formula & space group & system & method & remark & result \\
\hline
gaseous Zr(OMe)4(SMe2) & - & name: (dimethyl sulfide)tetramethoxozirconium & B2GP-PLYP-D3(BJ)//ωB97X-D3(BJ) & not checked against measurements; more diffuse functions might bind the anion more; the ion is at best metastable & EA_ad -0.62 eV; anion VDE 0.18 eV \\
AsH3/GaAs(110), clean surface & - & non-dissociative adsorption, θ = 0.74 nm⁻² & r2SCAN+rVV10 & this method missed its lab check & adsorption energy, negative when adsorption is favourable -0.66 eV \\
bare monoclinic HfO2(-111) & - & surface O atom (bonded to 2 Hf, and to C of the adsorbate; 0.1 Å above the adsorbate-free surface's top heavy atom) beside intact adsorbed CoCp(CO)2, coverage 0.76 per nm² & HSE06 ΔSCF on r2SCAN+rVV10 geometries & its lab check passed, but had no case like this & O 1s core ionization energy (relative to the vacuum level of the surface with no adsorbate, calibrated using one experimental peak) 536.63 eV; XPS chemical shift of O 1s from the substrate component 1.15 eV \\
NH2* → NH* + H* on Si-terminated tetragonal MoSi2(112) with 16.9 preadsorbed Si atoms/nm² & - & in-plane cell area 1.24 nm² & rev-vdW-DF2 & this method missed its lab check on clean surfaces' barriers; the surface itself rearranges; the layer rearranges into a lower form than its reference; the layer has a lower arrangement that the search missed; counts from the reactant's rearranged layer & ETS − EIS, with the adsorbed reactant as initial state 1.21 eV \\
amorphous In-Ga-Zn-O (In:Ga:Zn = 3:1:2) & - & O atom (bonded to 4 In; 2.72 Å from the defect) at interstitial H (charge -1; as H on metal; nearest metals Zn at 1.7 Å, In at 1.8 Å, In at 2.8 Å, In at 2.8 Å and Ga at 3.4 Å) & LAK on r2SCAN geometries & such values missed their lab check; a learned potential made the glass; usually not the lowest form at this charge & C_Q(¹⁷O) 3.53 MHz \\
YAG (Y3Al5O12) & Ia-3d & Se_O defect & r2SCAN with HSE06 band edges & a charge may not be stable; such peaks were too low in GaN & vertical emission energy for radiative electron capture by the +1 state 2.83 eV \\
isolated Sn adatom at the A-type step (square microfacet) of Ag(111) & - & - & r2SCAN+rVV10 & - & first-neighbor distance to Ag at the foot of the step 2.83 Å; qB at the foot of the step 0.27 e; magnitude of the Hirshfeld spin moment at the step's foot 0.00 μB \\
grain-boundary diffusion of Ge along the Σ11 (113)[1-10] symmetric tilt boundary of fcc Rh & - & - & RPBE & the same calculation in r2SCAN missed its lab check & ΔE_seg (reference: most stable solute site in bulk Rh, negative = segregation favored) -0.28 eV \\
bare monoclinic ZrO2(-111) substrate & - & ordered monolayer of the amine C10H6F17N (R-NH2 → RNH2*, R = 1H,1H,2H,2H-perfluorodecyl), grafting density 2.25 molecules/nm², 1 per simulation cell & rev-vdW-DF2 & not checked against measurements & ΔE_rxn per molecule (vs uncoated surface + gas, negative if favourable) -1.99 eV; ΔE_rxn per unit area (vs uncoated surface + gas, negative if exothermic) -4.5 eV/nm² \\
2H-WSe2 & P63/mmc & Mo_W–P_Se, 2H polytype, at the measured lattice, charge 0, Cs symmetry, atom: the defect's P, with 2 W and 1 Mo as neighbours & DFT-r2SCAN & - & largest wavenumber from the one-atom partial Hessian (rest of the lattice frozen) 342 cm⁻¹; middle principal Einstein frequency of the atom with the rest of the lattice held fixed 336 cm⁻¹; Einstein wavenumber along the softest principal axis (all other atoms fixed) 328 cm⁻¹ \\
cubic Y2O3 & Ia-3 & N_O–N_O, charge +3, spin 1/2, about C1 symmetry, nucleus: Y with 5 O at 2.15 to 2.31 Å and 1 N at 2.62 Å, 3.35 Å from the atom with the most spin & DD-PBE0 on HSE06 geometries & - & ∫(ρ↑ − ρ↓) dV over the atom's Voronoi cell 0.013 electrons \\
extra Ni atom in organosilicate glass (SiCOH) with one methyl group to each Si & - & EF at midgap & HSE06 on r2SCAN geometries & not checked against measurements; the glass is a bond-switching model; a higher charge may be more stable & q of the most stable charge state 1 e \\
reaction SiH4* → SiH3* + H* on Si-terminated C54-TiSi2(111) precovered with 3.9 (Cp) per nm² & - & in-plane cell area 1.82 nm² & harmonic transition-state theory on r2SCAN+rVV10//rev-vdW-DF2 & the same calculation in rev-vdW-DF2 missed its lab check on clean surfaces' barriers; the layer has a lower arrangement that the search missed; the saddle has no imaginary mode on a rigid slab; the barrier may be too low, as DFT didn't follow the whole path & log10(kf/s⁻¹) at 200 °C 3.4; log10(kf/s⁻¹) at 300 °C 4.5; log10(kf/s⁻¹) at 400 °C 5.3; log10 of the reactive sticking coefficient at 300 °C, neglecting site blocking by the layer -7.2 \\
cubic Al2La & Fd-3m & chemical (antisite) disorder, LRO parameter 0.76, ordered = 1, random = 0 & LDA on PBEsol geometries & from only two cells; the lattice partly rebuilt itself on relaxing & N(EF) 0.63 states/(eV atom); ΔE per atom with respect to the ideal crystal 0.147 eV/atom \\
the reaction Zr(N(CH3)2)3Cp(g) + 39/8 [Al(CH3)2Cl]2(g) → ZrAl3(s) + 7/2 Al(CH3)2Cp(g) + 13/4 AlCl3(g) + 3 CH3NCH2(g) + 14 H2(g) & - & - & RPBE//rev-vdW-DF2 & this method missed its lab check, putting depositions too far uphill & ΔE_rxn (electronic) 16.69 eV; Gibbs free energy of reaction at 200 °C and 1 bar partial pressure of each gas 3.73 eV; Gibbs free energy of reaction at 300 °C and 1 bar partial pressure of each gas 1.60 eV; Gibbs free energy of reaction at 400 °C and 1 bar partial pressure of each gas -0.54 eV \\
hydrolytic cleavage of the gallium–oxygen bond of the Ga2O3 model compound GaCl2(H2O)-OGa(OH)2(H2O) by H3O⁺ in aqueous acid & - & reactants plus 3 explicit H2O, etchant conc. 1 M, hydrolysis route & ωB97M-V/C-PCM//B3LYP-D4 & this method missed its lab check; the change with temperature is unreliable; the metal has fewer neighbors than in many solids, so may react far more easily than its film; the metal may hold too few waters; ωB97M-V's barriers on metals are below measured ones; forms with a further bridge, which can be much lower, were left out & common logarithm of the transition-state theory (TST) rate per bond per second in 1 molar etchant at 80 °C 9.7; common logarithm of the transition-state theory (TST) rate per bond per second in 1 molar etchant at 160 °C 9.7 \\
2H-WS2 & - & K_W defect & DFT-HSE06 & not converged with the cell's size; a lower state may be missing & zero-phonon line for electron capture in charge state -1 0.80 eV \\
monoclinic InGaZnO4 & P2/m & Al_Zn–O_i, cation-ordered structure, total magnetic moment 1 μB for q = 0 and 0 μB for q = -1 & r2SCAN + one-dimensional multiphonon theory with HSE06 coupling & one charge is never the lowest (negative U); depends on where the coupling is taken; such values missed their lab check badly, and real capture can be far faster & electron-capture cross section of the 0 charge state at 300 K, direct multiphonon process 6.2e-17 cm² \\
(001)-oriented polar orthorhombic Hf0.5Zr0.5O2 (space group Pca2_1) between short-circuited (110)-oriented molybdenum electrodes & - & 8 cation planes thick, ordered alloy, bcc Mo strained to fit the film, abrupt single-domain model, polarization relative to cubic fluorite, W replacing the metal in the top electrode's first plane, P pointing away from the top interface & PBEsol on r2SCAN+rVV10 geometries & not checked against measurements & internal electric field along the film normal (positive along the polarization) 0.5 MV/cm \\
an As dangling bond (backed by two Ga and one Al) near the interface of Al2O3 on As-terminated GaAs(001) & - & 1.0 Å into the GaAs from interface 2, the lower As-terminated (001) face of GaAs against Al2O3, total charge 0, reaction: As-H + H2O → As-OH + H2 & HISS & one path at one site in one model; not checked against measurements & reaction energy (negative = exothermic) -0.18 eV \\
HCl-modified GaN(0001) (5.7 HCl adsorbed per nm², top Ga initially 75% OH-capped and 25% H2O-capped) & - & surface area of 1.05 nm² per cell & r2SCAN+rVV10 & a rebuilt layer, which a real surface needn't reach; the polar slab has an unscreened field; the starting surface has a lower form & E_CBM − E_vac for the slab's top half -4.36 eV \\
rhombohedral YOF & - & Li_Y defect & r2SCAN with HSE06 band edges & the host's gap may be too narrow; the carriers probably lie mostly on the host's atoms & ε(0/2-) − Ev 1.83 eV; Ec − ε(0/2-) 4.81 eV \\
isolated Cu adatom at the A-type step (square microfacet) of Au(111) & - & - & transition-state theory on r2SCAN+rVV10 & this method missed its lab check on barriers; only a scale, as the barrier is under 3 kT & rate constant k(250 °C) per path for terrace hops 2.4e+11 s⁻¹; rate constant k(400 °C) per path for terrace hops 3.9e+11 s⁻¹ \\
amorphous In-Zn mixed oxide with a molar In-to-Zn ratio of 1:2 & - & Zn atom (bonded to 4 O; 3.63 Å from the defect) at an O vacancy holding one H (charge +1; as H on metal; the missing O was bonded to 2 In and 2 Zn; nearest metals Zn at 1.9 Å, In at 2.1 Å, In at 2.2 Å, Zn at 2.7 Å and Zn at 3.4 Å) & DFT-r2SCAN & such values missed their lab check; a learned potential made the glass; includes a lasting rearrangement of the glass & QCC C_Q for Zn-67 12.9 MHz; ηQ 0.77 \\
substitutional Ga on the As site near the interface of HfO2 on GaAs(110) & - & GaAs side of interface 1 (upper (110) face, against HfO2), 3.1 Å deep, coordinated by 4 Ga & DFT-HSE06 & one site in one model; this method missed its lab check; includes rebonding & offset ΔQ of the potential energy minima in the configuration coordinate diagram, 0/-2 18.2 amu^½ Å \\
bare β-Si3N4(0001) & - & reaction ZrCp(NMe2)3 → Zr(C5H5)(NMe2)2* + NMe2* (dissociative adsorption), in-plane supercell area of 1.50 nm² & RPBE//r2SCAN+rVV10 & r2SCAN+rVV10 missed its lab check on barriers & ΔE‡ relative to the adsorbed reactants 1.13 eV; TS energy relative to isolated reactants -1.57 eV; reverse activation barrier Ea,r 0.19 eV \\
amorphous In-Zn oxide (In:Zn = 5:1) & - & O atom (neighbours In at 2.12 Å (which has 6 O), In at 2.15 Å (5 O), In at 2.16 Å (6 O), In at 2.22 Å (6 O)), defect-free, quenched sample 1, 1 eV broadening, energy scale calibrated to ZnO's measured peak & r2SCAN with a full core hole & such values missed their lab check; a learned potential made the glass & O K-edge absorption threshold (taken at a cross-section of 0.25 Mb) 531.67 eV; normalized first moment of the O K-edge XAS spectrum over 528–548 eV 538.32 eV; E_peak (O K-edge XAS, peak 1 of 2) 533.2 eV; O K-edge XAS peak position (peak 2 of 2) 538.4 eV \\
(Mg, Ti)-codoped w-Al0.75Sc0.25N with Mg on 8.33% and Ti on 8.33% of cation sites & - & cell relaxed to zero stress, single Al28Sc12Ti4Mg4N48 SQS, lowest-energy polarization inversion path found with no imposed uniformity, 48 f.u. & DFT-PBEsol & not checked against measurements & polarization switching barrier 25.4 meV per formula unit \\
AbC BaC-stacked SnSSe on ZrSe2, with SnSSe ordered Se-Sn-S from the bottom & - & stacking listed bottom to top, anions in uppercase, layers strained to a common in-plane lattice constant & optB86b-vdW & not checked against measurements & VBM energy with the top-side vacuum level set to zero -6.066 eV; conduction band edge with respect to the vacuum level above the slab -5.768 eV \\
exchange reaction HfF4(g) + Al(N(CH3)2)3(g) → Hf(N(CH3)2)F3(g) + Al(N(CH3)2)2F(g) & - & - & ωB97X-D3(BJ) & - & d(Hf–N) of the new bond in the first product 2.00 Å; Hf-N Mayer BO (bond formed, product 1) 1.08; Hf Hirshfeld charge (first product) 0.93 e; d(Al–F) of the new bond in the second product 1.66 Å; Al–F Mayer bond order in the second product (new bond) 1.05; Hirshfeld charge on Al in the second product 0.64 e \\
O_i near the a-Al2O3/a-InGaZnO4 interface & - & 1.5 Å deep in amorphous InGaZnO4 measured from interface 2, 0 state with 1 Al and 1 O neighbours, -2 state with 1 Al and 2 In neighbours & DFT-HSE06 & one site in one model; shallow levels aren't counted; includes a wider rearrangement of the stack & stable charge state at the VBM of amorphous InGaZnO4 0.00 e; most stable charge state when EF lies at the CBM of a-InGaZnO4 -2 e \\
adsorbate-free Al(111) & - & band of the Ru-C stretch of C bonded to O and Ru (mixed with the skeletal bend at C bonded to three C and Ru; skeletal bend at Ru bonded to three Al and six C; one mode per cell) at the reacting site after the step Ru(dmbd)(CO)3 → Ru(dmbd)(CO)2* + CO* (dmbd = 2,3-dimethylbutadiene), in-plane cell area of 1.1 nm² & r2SCAN+rVV10 & not checked against measurements; the product may have lower forms & infrared intensity per cell for polarization perpendicular to the surface 1.9 km/mol \\